marcasite-type osmium ditelluride, O substituting for Te (OTe); r²SCAN with HSE06 band edges (remark: further charges may be stable); emission linewidth at 300 K for hole capture by the -1 charge state: 0.37 eV
wurtzite aluminum nitride, defect pair of H in an interstitial position and C substituting for N (Hᵢ–C_N); HSE06; association energy (C_N× + Hᵢ• → (C_N–Hᵢ)•, energy released on pairing): 0.86 eV; association energy (C_N′ + Hᵢ• → (C_N–Hᵢ)×, energy released on pairing): 2.05 eV; association energy (C_N′ + Hᵢ′ → (C_N–Hᵢ)′′, energy released on pairing): -0.46 eV
niobium trisulfide (P2₁/c), As substituting for S (AsS), atomic position 4e: 0.13, 0.07, 0.92; DD-RSH-CAM; trap level E_t − E_v (0/+): 0.50 eV; trap depth E_c − E_t (0/+): 0.62 eV; trap level E_t − E_v (-/0): 0.99 eV; trap depth E_c − E_t (-/0): 0.13 eV
RhAuIn4 (P4/mmm), (101) surface, ending in In over In and RhAu; r2SCAN; direction-averaged surface stress (tensile positive): 0.7 N/m
In6WO12 (R-3), F on O's site, site 18f at 0.02 0.18 0.88, in the growth that favours it most; r²SCAN with HSE06 band edges (remark: further charges may be stable); E_form (E_F at midgap): -1.18 eV
(011̄2)-oriented 51R-silicon carbide surface, top layer C (out of Si₃C₃), then SiC (out of Si₅C₅), Si₂C₂ (out of Si₃C₃), a half layer of Si₂C₂ and Si₂C₂ and, on the other side, top layer a half layer of Si₂C₂, then SiC (out of Si₃C₃), Si₄C₄ (out of Si₅C₅), Si₃C₂ (out of Si₃C₃) and Si₂C₂; r2SCAN; mean surface excess energy per unit area: 3.50 J m-2; isotropic part of the mean tensile surface stress: 0.1 N/m; vs lab value: SiC (phase not stated): mean surface energy = 2.8 J/m² (ceramic)
bismuth oxide (P2₁/c), N substituting for O (NO), crystallographic site 4e at (0.22, 0.05, 0.34), synthesis conditions most favoring the defect; r²SCAN with HSE06 band edges (remark: further charges may be stable); formation energy (charge +3, Fermi level at VBM): -0.01 eV; formation energy (charge +2, Fermi level at VBM): 1.24 eV; formation energy (charge +1, Fermi level at VBM): 2.32 eV; formation energy (charge 0, Fermi level at VBM): 3.58 eV; formation energy (charge -1, Fermi level at VBM): 4.27 eV
BaDy2PdO5 (P4/mbm), (001) surface, ending in half a plane of O over Dy2O, from the bulk band edges; HSE06 (remark: 4f levels left out); conduction band minimum below the vacuum level: 3.12 eV
Pt2Mo-type MoNi2 (Immm), (001) surface, ending in Ni over Mo; r2SCAN; surface relaxation Δz of the outer Ni atoms (relative to the slab center, outward positive): -0.10 Å
Al₃BC₃ (P6₃cm), vacancy on the B sublattice (VB), growth environment in which the defect forms most readily, lattice site 4b (1/3, 2/3, 0.26); r²SCAN with HSE06 band edges (remark: further charges may be stable); formation energy (charge +3, Fermi level at VBM): 1.19 eV; formation energy (charge +2, Fermi level at VBM): 1.68 eV; formation energy (charge +1, Fermi level at VBM): 2.39 eV; formation energy (charge 0, Fermi level at VBM): 3.47 eV; formation energy (charge -1, Fermi level at VBM): 4.81 eV; formation energy (charge -2, Fermi level at VBM): 6.66 eV
SrZn2(AsO4)2 (P21/c), As vacancy, site 4e at 0.45 0.7 0.06; r²SCAN with HSE06 band edges; no-phonon line energy for electron trapping by the defect in charge state +1: 2.79 eV; reorganization energy for electron capture by the q = +1 defect: 1.98 eV
(010)-oriented paraelectric tin thiohypodiphosphate surface, top layer S, then S, from the bulk band edges; r2SCAN; conduction band minimum below the vacuum level: 4.06 eV
(101̄0)-oriented α-aluminum fluoride surface, top layer F, then AlF; r2SCAN; surface energy: 1.09 J m-2
(201̄)-oriented Cr₂NiSe₄ surface (C2/m), top layer Se, then Cr; r2SCAN; direction-averaged surface stress (tensile positive): 1.1 N/m
(101̄1)-oriented CaCu5-type Fe₅Y surface, top layer Fe, then Fe and Fe and, on the other side, top layer YFe₂, then Fe; r2SCAN; mean surface excess energy per unit area: 2.04 J m-2; isotropic part of the mean tensile surface stress: 1.3 N/m
ZrMg₄N₄ (P1̄), C substituting for N (CN), atomic position 2i: 0.5, 0.8, 0.9; r²SCAN with HSE06 band edges; emission linewidth at 300 K for hole capture by the -1 charge state: 0.43 eV